| Formula | Symmetry | Case | Method | Remark | Result |
|---|---|---|---|---|---|
| Cl⁺ elimination from HfCl(NH2)2⁺ in vacuum to yield Hf(NH2)2 | - | - | ωB97M-V//ωB97X-D3(BJ) | not checked against measurements; the spin-orbit correction may lower a closed shell slightly too much | dissociation energy at 0 K 11.72 eV |
| silicon (100)-(2×1) with a single hydrogen on each dimer atom, after 1.7 H per nm² are replaced by bromine | - | reaction H(surface) + 1/2 Br2(g) → Br(surface) + 1/2 H2(g), in-plane supercell area: 1.18 nm2 | RPBE//r2SCAN+rVV10 | r2SCAN+rVV10 missed its lab check on metals | integral reaction energy at this coverage, averaged from zero coverage -1.17 eV |
| hcp Ru(10-10) under a thin melt-quenched TaN layer | - | layer of 43 atoms per nm², mean of 2 samples, cut with its top layer 0.78 Å above the next, 92 Å² surface cell | LAK + Boltzmann transport | the same calculation in r2SCAN missed its lab check; a learned potential made the layer | drift-momentum loss fraction 1 − p on electron scattering (specular = 0) 0.718; direction-averaged (ρ − ρ_bulk)·d per surface of a thick film 4.85 μΩ cm nm; (ρ − ρ_bulk)·d per surface of a thick film, current parallel to [1-210] 6.28 μΩ cm nm; (ρ − ρ_bulk)·d per surface of a thick film, current parallel to [0001] 3.42 μΩ cm nm |
| gaseous MnCp(CO)2(thf) | - | thf: tetrahydrofuran | PBE0-D3(BJ) | - | total dipole moment 4.96 D; HOMO energy level -5.55 eV; calculated frontier orbital energy gap 5.06 eV; zero-point correction 583.9 kJ/mol; standard molar entropy at 298 K 512 J/(mol K); harmonic ν̃ of the most intense IR band 1994 1/cm |
| a-InGaZnO (In:Ga:Zn = 1:1:4) | - | Zn atom (bonded to 5 O; 3.75 Å from the defect) at interstitial H (charge -1; as a hydroxyl; nearest metals Zn at 2.4 Å, Zn at 2.5 Å, Ga at 2.5 Å, Ga at 2.8 Å and In at 3.2 Å) | HSE06 on r2SCAN geometries | such values missed their lab check; a learned potential made the glass; it may ionize in a larger cell; metals trap two of the electrons, and in HSE06 such forms are almost never as stable as charge +1; includes a lasting rearrangement of the glass; the sign means little, as η is near 1 | ⁶⁷Zn NMR quadrupolar coupling parameter C_Q -23.8 MHz |
| the reaction CH3C(C)C(CH)CH3* → CH3C(C)C(C)CH3* + H* on Ru(10-11) | - | - | harmonic transition-state theory on optB88-vdW//rev-vdW-DF2 | the same calculation in rev-vdW-DF2 missed its lab check on barriers | log10 of the forward rate coefficient in s⁻¹ at 200 °C 9.6; log10 of the forward rate coefficient in s⁻¹ at 300 °C 10.3; log10 of the forward rate coefficient in s⁻¹ at 400 °C 10.8; log10 kb (s⁻¹ per site, unit coverages) at 300 °C 5.3 |
| a-GaZnO (Ga:Zn = 1:2) | - | Ga atom (neighbours O at 1.85, 1.86 and 1.90 Å; nearest metal Zn at 2.85 Å; 3.9 Å from the defect) with the most spin in its sphere at an O vacancy holding one H (charge 0; as H on metal; the missing O was bonded to 4 Zn; nearest metals Zn at 1.7 Å, Zn at 2.0 Å, Zn at 2.3 Å, Zn at 2.7 Å and Zn at 3.2 Å) | HSE06 on r2SCAN geometries | a learned potential made the glass; it may ionize in a larger cell; this form is never the stable one in HSE06 | Ns↑ − Ns↓ in the atom's PAW sphere 0.148 electrons; atomic p spin population (PAW sphere) 0.123 electrons; d component of the site-projected spin magnetisation (PAW sphere) 0.004 electrons |
| a-InGaO (In:Ga = 1:5) | - | Ga atom (neighbours O at 1.90, 1.92, 1.94, 1.95 and 2.02 Å; H at 2.07 Å; nearest metal Ga at 2.90 Å; 2.07 Å from the defect) at interstitial H (charge 0; as H on metal; nearest metals Ga at 2.1 Å, Ga at 2.1 Å, Ga at 2.6 Å, Ga at 3.0 Å and Ga at 3.1 Å) | HSE06 on r2SCAN geometries | a learned potential made the glass; this form is never the stable one in HSE06 | Ns↑ − Ns↓ in the atom's PAW sphere -0.006 electrons; atomic p spin population (PAW sphere) 0.001 electrons; d component of the site-projected spin magnetisation (PAW sphere) 0.013 electrons |
| Ge | P63/mmc | Sn on Ge's site at the I3 (T2) stacking fault on (0001), charge 0 | r2SCAN (VASP) | not checked against measurements | segregation energy at the site closest to the fault plane (negative = bound) 0.010 eV |
| WCl5 + NCO dissociation channel of the isolated WCl5(NCO) molecule | - | - | ωB97M-V//ωB97X-D3(BJ) | not checked against measurements; far from the other functionals | bond dissociation energy at 0 K 2.33 eV |
| one Co adatom on freestanding monolayer h-BN with a single V_B, in-plane lattice expanded by 2% biaxially | - | - | RPBE on r2SCAN+rVV10 geometries | not checked against measurements; leaving the opening costs more | ΔE‡ for passage through the sheet, relative to the landing site 0.55 eV |
| gaseous [B(NEtMe)3]2 | - | - | PBE0-D3(BJ) | a species has a lower, rearranged form | coordination bond length B-N, central atom to ligand 1.437 Å; intrinsic atomic orbital charge on the central B 0.34 e; atoms-in-molecules (AIM) charge of the central B atom 2.24 e; interatomic distance between the two central atoms 4.916 Å |
| SiH3F* → SiH3* + F* on the Si-terminated NbSi2(10-12) surface | - | - | r2SCAN+rVV10//rev-vdW-DF2 | the same calculation in rev-vdW-DF2 missed its lab check | reaction barrier measured from the adsorbed reactant 0.60 eV; transition-state level on the energy profile, with the gas-phase reactant as zero -0.49 eV |
| interstitial H in amorphous In-Ga-Zn oxide (In:Ga:Zn = 1:3:6) | - | 154-atom sample no. 6 | HSE06 (relaxed in HSE06) + transition-state theory with r2SCAN prefactors | a learned potential made the glass; the activation energy is too high, to judge by measurements | log₁₀(D / cm² s⁻¹) in charge state +1 at 100 °C -14.1; log₁₀(D / cm² s⁻¹) in charge state +1 at 200 °C -11.4; log₁₀(D / cm² s⁻¹) in charge state +1 at 300 °C -9.7; log₁₀(D / cm² s⁻¹) in charge state +1 at 400 °C -8.5 |
| 4H-SiC | P63mc | C on Si's site next to F on C's site, in its lowest form at each charge | DD-r2SCAN | not checked against measurements | lowest eigenvalue of the elastic dipole tensor in charge state 0 (positive for lattice expansion) -23.8 eV; second-largest principal component of the elastic dipole tensor for charge state 0 (positive if the defect expands the lattice) 3.5 eV; highest principal component of the elastic dipole tensor, P_max (charge state 0, positive for expansion of the host) 9.8 eV |
| aqueous half-reaction [FeF4(H2O)2]⁻ + e⁻ ⇌ [FeF4]²⁻ + 2 H2O | - | - | LC-ωPBE-D3(BJ)/SMD//B3LYP-D4 with no outer waters and a literature proton hydration energy | the same calculation in ωB97M-V/SMD missed its lab check; the method's mean absolute error on like measurements is 0.44 V | standard reduction potential on the SHE scale -0.13 V |
| (001) surface of tetragonal (P42/nmc) ZrO2 | - | indexed on the primitive cell, with water at a chemical potential of -1.0 eV from a free molecule's energy at 0 K, lowest termination found | r2SCAN+rVV10 | not checked against measurements | water coverage 7.7 H2O per nm² |
| a-InGaZnO (In:Ga:Zn = 2:1:1) | - | O atom (of a hydroxyl; neighbours Zn at 2.06 Å (which has 5 O), Ga at 2.08 Å (5 O), In at 2.12 Å (6 O); H at 0.997 Å; 1.0 Å from the defect) at interstitial H (charge +1; as a hydroxyl; nearest metals Zn at 2.5 Å, Ga at 2.5 Å, In at 2.6 Å, Ga at 2.7 Å and In at 2.8 Å), spectral broadening 1 eV, measured ZnO peak used as the energy calibration standard | LAK with a full core hole on r2SCAN geometries | not checked against measurements; a learned potential made the glass | O K-edge XAS peak cross-section (1st of 2 peaks) 1.28 Mb; σ_peak (O K-edge, 2nd of 2 peaks) 1.22 Mb |
| MgO | Fm-3m | vacancy on Mg's site, charge -2, no free-carrier scattering | HSE06 (partly with r2SCAN force constants) + T-matrix and Boltzmann transport | the same calculation in r2SCAN missed its lab check on dopants that give free carriers; the defect's scattering is probably a little low; the change in the bonds probably reaches beyond the atoms calculated; a lower structure may have been missed; this charge state may not be the stable one | lattice heat conductivity for 1 × 10¹⁷ defects per cubic centimetre at room temperature 54.8 W m-1 K-1; κ_lat(300 K) at a defect concentration of 1×10¹⁸ cm⁻³ 54.7 W m-1 K-1; phonon thermal conductivity at room temperature and a defect density of 1 × 10¹⁹ cm⁻³ 53.0 W m-1 K-1; phonon thermal conductivity at room temperature and a defect density of 1 × 10²⁰ cm⁻³ 42.8 W m-1 K-1; κ_lat(300 K) at a defect concentration of 1×10²¹ cm⁻³ 22.5 W m-1 K-1 |
| SiClN(CH3)2* → SiN(CH3)2* + Cl* on the Si-terminated CoSi2(111) surface | - | - | optB88-vdW//rev-vdW-DF2 | not checked against measurements | reaction energy for separately adsorbed reactants and products 0.45 eV |
| Rh(cyclo[CCH2CH2CHCHCH2CH2CH])(EtCp) adsorbed on Rh(211) | - | - | rev-vdW-DF2 | - | shortest Rh_ads–Rh_surf distance 2.59 Å; d(C_ads–Rh_surf), shortest 2.04 Å; d(H_ads–Rh_surf), shortest 1.92 Å; longest C-C bond length in the adsorbate 1.54 Å; d_max(Rh-C) within the adsorbate 2.27 Å; intra-adsorbate C–H bond length 1.15 Å |
| O at the coincidence interface of Mo(001) with TiN(001) | - | most stable interstitial site, one solute atom per 0.79 nm², matched at 8:9 surface cells, rotated by 45°, TiN strained by -0.7% and -0.7% | r2SCAN | not checked against measurements; an idealized interface, with no sites tried inside the TiN | solute binding energy relative to an interstitial site in bulk Mo, negative if bound -2.49 eV |
| H2O2 on an unpassivated Si0.5Ge0.5(100) film surface, buckled dimers, primitive (2×2) reconstruction | - | adsorbed without dissociation, 0.82/nm² | r2SCAN+rVV10 | one random arrangement of the alloy; at best metastable, as a reacted form is lower in r2SCAN+rVV10 | Bader charge on the adsorbate (net, positive for electron loss) -0.16 e; ΔE_vac on adsorption -0.13 eV |
| CuAu-I ordered In0.5Ga0.5As | - | C–C defect pair (C_As–C_As), net charge +2 e, In/Ga ordering on alternate (001) planes, unlike the near-random real alloy | r2SCAN | leaves out electrons in basins with no nucleus | q_Bader(Ga) for one atom 3.9 Å from the defect center 0.83 e; q_Bader(As) for one atom 4.2 Å from the defect center -0.69 e; q_Bader(Ga) for one atom 4.2 Å from the defect center 0.60 e; mean Bader charge on 2 As atoms at 4.8 Å from the defect centre -0.69 e; q_Bader(As) for one atom 5.0 Å from the defect center -0.68 e; q_Bader(As) for one atom 5.1 Å from the defect center -0.69 e |
| cubic hafnium ruthenium antimonide HfRuSb | F-43m | r²SCAN geometry | r2SCAN + Boltzmann transport with a constant relaxation time | this method missed its lab check on Hall coefficients for a constant mean free path | low-field ordinary Hall constant at 295 K (positive if hole-like) 2.45 ×10⁻¹⁰ m³/C |
| beryllium-doped HfO2, antipolar orthorhombic phase (Pbca), 3.12% of cation sites doped, 1.56% of oxygen sites vacant as compensation | - | stress-free, Hf31BeO63 SQS supercell, one configuration | r2SCAN+rVV10 | not checked against measurements | energy difference from the polar Pca2_1 phase, E − E(Pca2_1) -12.4 meV per formula unit |
| hexagonal wurtzite Al0.67Sc0.33N with a cation-site Si fraction of 8.33% and an anion-site C fraction of 8.33% | - | stress-free, Al28Sc16Si4C4N44 SQS supercell, one configuration | r2SCAN+rVV10 | - | static relative permittivity εr normal to c at constant strain 9.94; clamped static relative permittivity along the c axis 14.56 |
| surface reaction Al(CH3)2Cl* + TiCl4* → Al(CH3)2Cl2* + TiCl3* on the Al-terminated γ-TiAl(110) surface | - | - | optB88-vdW//rev-vdW-DF2 | the same calculation in rev-vdW-DF2 missed its lab check; only an estimate, as no saddle converged | reaction barrier referenced to the separately adsorbed reactants 0.85 eV |
| F-doped amorphous In-Ga-O (one F_O, In:Ga = 2:1) | - | on O site, pre-defect bond distances to Ga/In/In = 1.85/2.07/2.11 Å, EC − EF = 0, w.r.t. ½F2 and ½O2 | r2SCAN | a learned potential made the glass; not checked against measurements; one site in one model; may include the glass's own relaxation; in a larger cell the conduction band may take its electrons | formation energy in charge state -1 1.70 eV |
| bare alpha-Al2O3 (0001) | - | Si atom (bonded to H and 3 Cl, and to O of the surface) of intact adsorbed SiHCl3, adsorption density 0.73 nm⁻² | r2SCAN+rVV10 | at best metastable, as a reacted form is lower; a bond of the surface opens | bonded Si–H distance 1.66 Å; shortest Si–Cl bond 2.05 Å; largest bond length d(Si–Cl) 2.36 Å; silicon–oxygen bond distance to the surface 1.67 Å; z − z(top heavy atom of the adsorbate-free surface) 2.1 Å |
| GaAs(110), with one OH on each top Ga and one H on each top As | - | etch step *Ga + *OH + HI(g) → *Ga-I + H2O(g) (HI turning OH into H2O), in-plane supercell area: 1.35 nm2 | rev-vdW-DF2//r2SCAN+rVV10 | not checked against measurements; a higher saddle may lie on the way; the saddle covers only a later part of the step; the saddle covers only part of the step; the surface is metastable, as it has a lower form | reverse activation energy from the adsorbed products 0.54 eV |
| NH3 on the Ni/Si-terminated NiSi(010) surface (b < a < c setting) | - | - | rev-vdW-DF2 | - | d(N_ads–Si_surf), shortest 1.97 Å; d_max(N-H) within the adsorbate 1.04 Å |